Simulation summary

r2SCAN gives antipolar orthorhombic (Pbca) ZrO2 doped with 6.25 cat.% Sc, charge-compensated by oxygen vacancies on 1.56% of the O sites (lattice-matched to the polar phase's (111) plane under +3% biaxial strain, own minimum-energy orientation, cation disorder from a single Zr30Sc2O63 SQS) (remark: not checked against measurements) a shortest edge length of the pseudo-cubic unit cell of 5.120 Å, a second-longest pseudocubic lattice parameter of 5.173 Å and a long-axis lattice parameter of the pseudocubic cell of 5.317 Å. HSE06 gives charge-compensated W-doped monoclinic Hf0.5Zr0.5O2 (P21/c) with W on 12.5% of the metal sites and metal vacancies on 6.25% of the metal sites (unstressed, disorder represented by a single Zr14Hf12W4O64 quasirandom cell) (remark: not checked against measurements) a shortest edge length of the pseudo-cubic unit cell of 5.130 Å, a second-longest pseudocubic lattice parameter of 5.157 Å and a long-axis lattice parameter of the pseudocubic cell of 5.334 Å.